DFT results

Crystal; Symmetry; System; Method; Remark; Result
W_Zr substitutional defect in amorphous Ru50Zr50; -; mean of the per-site values; r²SCAN; "this method missed its lab check; a learned potential made the glass; only 1 site gave a value; sites were chosen for an easy hop of the host's atom"; vacancy-hop activation energy relative to Zr self-diffusion (migration barrier difference minus binding energy) 0.51 eV
the gas-phase dissociation Se(SiMe3)F → SeF + SiMe3; -; -; CCSD(T)//ωB97X-D3(BJ); not checked against measurements; bond strength (BDE, 0 K) 3.35 eV
monolayer 1T-ZrS2 (free-standing) containing O2_S; -; -; dielectric-dependent range-separated hybrid r2SCAN; "the same atoms are lower as another defect; one charge is never the lowest in HSE06 (negative U); such values missed their lab check"; "ε(2+/+) − E_v 0.63 eV; E_c − ε(2+/+) 2.23 eV; ε(+2/+1) − E_vac -6.88 eV"
GaAs; F-43m; Y on Ga's site at the extrinsic stacking fault on (111), charge 0, relative to its site in the bulk; PBEsol on rescaled r2SCAN geometries (VASP); not checked against measurements; "relative energy of the site in a cubic-stacked layer 1.2 Å from the fault centre towards the anion-terminated face -0.120 eV; site energy at 2.0 Å from the fault center toward the cation face (hexagonal stacking) -0.079 eV"
alpha-quartz SiO2; P3221; C on Si's site next to P on Si's site, charge +1, C1 symmetry, local vibrational mode: the 2nd highest of 4; RPBE at r2SCAN's lattice; its lab check passed, but had no case like this; harmonic vibrational frequency 1451 cm-1
amorphous In-Ga-Zn oxide (In:Ga:Zn = 1:1:2); -; "Zn atom (bonded to 4 O; 2.47 Å from the defect) at interstitial H (charge +1; as a hydroxyl; nearest metals Zn at 2.2 Å, Zn at 2.5 Å, Zn at 2.5 Å, In at 2.7 Å and Zn at 3.1 Å)"; HSE06 on r2SCAN geometries; "such values missed their lab check; a learned potential made the glass"; ⁶⁷Zn C_Q -13.2 MHz
reaction Ru(cyclo[CCHCHCHCH])(Cp)* → Ru(Cp)* + cyclo[CCHCHCHCH]* on Ru(10-15); -; -; r2SCAN+rVV10//rev-vdW-DF2; this method puts whole depositions too far uphill; energy of reaction with all species adsorbed separately -1.16 eV
aqueous cleavage of the Si-O bond of Si(OSiH3)2(OH)-OSiH3 (a cluster model of SiO2) by water (helped by NH4⁺); -; associative pathway, 3 additional explicit waters, etchant concentration 1 mol/L; ωB97M-V/SMD//B3LYP-D4; "this method missed its lab check; the change with temperature is unreliable"; "Gibbs free energy of activation ΔG‡ at 80 °C for the greatest climb from the reactants or any previously reached minimum 101.2 kJ mol⁻¹; log10 of the reaction rate per bond in 1/s from the Eyring equation at 80 °C with 1 M etchant -2.1"
ZnInGaO4; R3m, no. 160; Pb substitutional on Ga; r2SCAN with HSE06 band edges; "a further charge may be stable; this method missed its lab check"; "most positive stable charge 1 e; lowest stable net charge 0.00 e"
bare C54-phase TiSi2(001); -; Cl atom (bonded to Ti of the surface) of reacted ClF3 (split into Cl (on Ti) and 3 × F (on Ti)), surface coverage 0.64 nm⁻²; r2SCAN on r2SCAN+rVV10 geometries; "the thin slab distorts; the surface is metastable, as it has a lower form; other products may be lower"; "atoms-in-molecules (AIM) charge on Cl in the ground state -0.61 e; final-state partial charge on Cl from Bader analysis, including the charge of the core hole 0.00 e; ΔN_Bader of the adsorbate (core-hole state minus ground state, overestimates charge transfer) 0.43"
pristine monoclinic HfO2(-111) slab after adding 0.8 HBr per nm² as adsorbate; -; 1.31 nm² supercell; r2SCAN+rVV10; -; shift of the vacuum level from the unmodified surface, relative to the potential deep in the slab 0.15 eV
one Ag atom on free-standing pristine monolayer 1H-MoS2, at 4% biaxial tension; -; -; HSE06+rVV10 on r2SCAN+rVV10 geometries; the same calculation in r2SCAN+rVV10 missed its lab check; "maximum binding energy over all sites, relative to the free atom (positive = bound) 1.19 eV; transition-state energy for penetration relative to the free atom 1.93 eV"
PdBi; P6_3/mmc, no. 194; structure optimized with r2SCAN; HSE06; -; "ρ₀λ product along a (constant mean free path approximation) 9.74 ×10⁻¹⁶ Ω m²; c-axis ρ₀λ figure of merit in the constant-mean-free-path approximation 12.1 ×10⁻¹⁶ Ω m²; resistivity × mean free path (constant MFP, based on direction-averaged conductivity) 10.4 ×10⁻¹⁶ Ω m²"
4L WS2 with the stacking sequence AbA-CaC-AcA-CaC; -; site order: bottom to top, uppercase = anion; optB86b-vdW; not checked against measurements; "difference in mean electrostatic potential at the atomic sites (layer 2 minus layer 1, counted from the bottom) 63.9 mV; difference in mean electrostatic potential at the atomic sites (layer 3 minus layer 2, counted from the bottom) -0.2 mV; difference in mean electrostatic potential at the atomic sites (layer 4 minus layer 3, counted from the bottom) -7.2 mV"
bare m-ZrO2(-111) surface; -; "O atom (in OH; bonded to H, and to Zr of the surface; accepting an H bond from O) of reacted H2O (split into OH (on Zr) and H (on O)), surface coverage 0.75 nm⁻²"; HSE06 ΔSCF on r2SCAN+rVV10 geometries; "not checked against measurements; other products may be lower"; shift in O 1s core ionisation energy relative to oxygen attached to 2 H in H2O gas -4.06 eV
contact between two silicon-terminated (111) faces of fluorite-phase NiSi2 with 8 oxygen atoms per square nanometer in between; -; sequence given from the bottom, parallel close-packed rows, twinned leads; r²SCAN; "this method missed its lab check; an idealized interface; the parted faces rebuild"; W_sep at the weakest cut 1.47 J m-2
hydrogenated amorphous silicon carbon nitride (SiCN:H) with 39 at.% H (model composition Si36N22C28H54); -; reaction Si-CH3 + HBr → Si-Br + CH4 of one molecule with one Si-CH3 bond, at a typical Si–C linkage of 1.86 Å, target Si bonded to 2 N and 2 C, leaving C to 3 H and 1 Si, with Si–C–X angles of 110°, 110° and 113°; rev-vdW-DF2 on r2SCAN+rVV10 geometries; "the same calculation in r2SCAN+rVV10 missed its lab check on reaction energies; the glass is a bond-switching model"; reaction energy (relative to the gas-phase molecule and pristine glass, by-product in the gas phase, negative if exothermic) -1.21 eV
one N atom replacing one O atom in amorphous In-Zn oxide (In:Zn atomic ratio 1:5); -; in place of an O atom that was bonded to Zn at 2.08 and 2.08 Å and In at 2.20 and 2.31 Å, Fermi level at the bottom of the conduction band, with 1/2 N2 and 1/2 O2 as references; HSE06; "a learned potential made the glass; not checked against measurements, and a related check on crystals missed; one site in one model"; "defect formation energy, q = +1 5.28 eV; defect formation energy, q = -1 3.83 eV"
SiMe3(OMe) adsorbed on bare Mo(110); -; molecular adsorption, coverage 0.89 nm⁻²; r2SCAN+rVV10; -; "slab deformation energy 0.10 eV; deformation energy of the adsorbate 0.15 eV; interaction energy of the deformed adsorbate and surface -1.30 eV; nonlocal dispersion contribution to the adsorption energy -0.56 eV"
dissociative ionization of gaseous InH by electron impact to give In + H⁺ + 2 e⁻; -; -; B2GP-PLYP-D3(BJ)//ωB97X-D3(BJ); not checked against measurements; thermochemical reaction threshold ΔE(0 K) 15.95 eV
amorphous ZrO2 film on amorphous Al2O3; -; "O atom (bonded to 3 Al at 1.75 to 2.04 Å; 3.5 Å from the defect's centre; 3.3 Å into the amorphous Al2O3 from the interface) at interstitial H (charge -1; 2.0 Å into the amorphous Al2O3 from the interface) in a stack"; HSE06 ΔSCF; "atoms' shifts narrowly missed their lab check; one small model of the interface; includes a wider rearrangement of the stack"; O 1s BE shift vs. the same atom without the defect -0.27 eV
gaseous AsH2(iPr); -; -; PBE0-D3(BJ); -; "dipole moment 1.12 D; ε_HOMO -7.09 eV; calculated E_LUMO − E_HOMO 6.79 eV; E_ZPVE 287.0 kJ mol⁻¹; standard molar entropy S°_m(298 K) 337 J/(mol K); harmonic wavenumber of the strongest infrared band 2184 cm-1"
Al; Fm-3m, no. 225; (111) cleavage through a layer of substitutional Cr on Al sites, Γ_Cr = 3.63 nm⁻² (1 per 4 primitive 2D cells), cell charge q = 0, cleaved between atomic planes spaced by 2.30 Å; RPBE on rescaled r2SCAN geometries; the same calculation in r2SCAN missed its lab check; "segregation energy per Cr atom from the bulk to the relaxed fracture surface (negative for an embrittler) 0.23 eV; relaxed (W_sep − W_sep,pure)/W_sep,pure 8.5 %"
the gas-phase ion-pair formation e⁻ + Si(iPr)Cl3 → Si(iPr)Cl2⁺ + Cl⁻ + e⁻; -; -; ωB97M-V//ωB97X-D3(BJ); not checked against measurements; thermochemical reaction threshold ΔE(0 K) 8.27 eV